According to r2SCAN+rVV10, NaLa6OsI12 [R-3] has a pressure derivative of the band gap of -18.5 meV/GPa, a calculated volumetric deformation potential of the energy gap of 0.32 eV, a calculated change in the smallest direct energy gap per unit volumetric strain of 0.20 eV, a fractional change in magnetic moment per fractional change in volume of 0.28 and a K of 17.3 GPa.

At the DFT-r2SCAN level, SrTiO3 [R-3c] shows a pressure derivative of the band gap of 19.1 meV/GPa, a calculated volumetric deformation potential of the energy gap of -3.56 eV, a calculated change in the smallest direct energy gap per unit volumetric strain of -3.56 eV and a K of 187 GPa. Measurements on SrTiO3 (cubic, Pm-3m) find a bulk modulus of 183 GPa (polycrystal, 293 K, isotropic average from single-crystal data).

According to r2SCAN+rVV10, Cs3AgO2 [Pnnm] has a pressure derivative of the band gap of -31.7 meV/GPa, a calculated volumetric deformation potential of the energy gap of 0.77 eV, a calculated change in the smallest direct energy gap per unit volumetric strain of 0.77 eV and a K of 24.2 GPa.

According to r2SCAN+rVV10, C24H46Cl2P2Pd [P-1] has a pressure derivative of the band gap of 67.6 meV/GPa, a calculated volumetric deformation potential of the energy gap of -0.85 eV, a calculated change in the smallest direct energy gap per unit volumetric strain of -0.80 eV and a K of 12.5 GPa.